Computed values

- breakdown of SiH(CH3)3 already adsorbed on platinum (111) into SiH(CH3)2* and CH3*: rev-vdW-DF2 (remark: it probably has a faster way to split) Si-C bond length in the transition state (breaking bond) 2.75 Å, ν_imag of the transition state (magnitude, slab frozen) 81 cm-1, net charge on the adsorbate at the saddle point (Bader partitioning) 0.44 e, zero-point energy correction to the forward activation energy -0.01 eV